Calculated properties

With r2SCAN+rVV10 with HSE06 band edges, we obtain for Bi on W's site in 2H-WSe2 (P63/mmc) (in the growth that favours it most, with chemical potentials relative to the elements of -1.09 eV for Bi and -1.83 eV for W) (remark: a lower state may be missing; not checked against measurements) a formation energy at the VBM for charge state 0 of 4.25 eV, a formation energy at the VBM for charge state -1 of 4.79 eV and an E$_{form}$ (E$_F$ at midgap) of 4.04 eV.
Calculations on F on O's site in bixbyite In2O3 (Ia-3) (in the growth that favours it most, with chemical potentials relative to the elements of -3.83 eV for F and -3.07 eV for O) with r2SCAN with HSE06 band edges (remark: not checked against measurements) yield a formation energy at the VBM for charge state +1 of -2.89 eV and an E$_{form}$ (E$_F$ at midgap) of -1.58 eV.